formula & case & functional & remark & result \\
\hline
C-doped AlP (F-43m, 3.8×10²⁰ cm⁻³, 1.56% of P sites substituted) & neutral dopants in a periodic supercell, undoped r2SCAN lattice parameters, without SOC & TASK on r2SCAN geometries & not checked against measurements & E$_V$ − E$_F$ (undoped host with the same number of holes in jellium) 0.082 eV \\
BAs (F-43m) with C on 6.25% of the As sites (2.3×10²¹ cm⁻³) & periodic array of neutral dopants, at the undoped r2SCAN lattice, no spin-orbit coupling & TASK on r2SCAN geometries & not checked against measurements & Fermi level penetration into the valence band (rigid bands of the pure host, same hole density) 0.669 eV; density of states at the Fermi energy for a rigid-band model of the pristine host with equal hole density 5.8e+21 per eV per cm³ \\
Ca-doped InP (F-43m, 6.1×10²⁰ cm⁻³, 3.12% of In sites substituted) & periodic dopant array, charge state q = 0, cell fixed to the undoped r2SCAN+rVV10 lattice, no SOC & HSE06 on r2SCAN geometries & not checked against measurements & Fermi level penetration into the valence band (rigid bands of the pure host, same hole density) 0.182 eV; density of states at the Fermi energy for a rigid-band model of the pristine host with equal hole density 5.1e+21 per eV per cm³ \\
Ca-doped InAs (F-43m, 5.6×10²⁰ cm⁻³, 3.12% of In sites substituted) & periodic dopant array, charge state q = 0, cell fixed to the undoped r2SCAN+rVV10 lattice, no SOC & LAK on r2SCAN geometries & not checked against measurements & E$_V$ − E$_F$ (undoped host with the same number of holes in jellium) 0.175 eV \\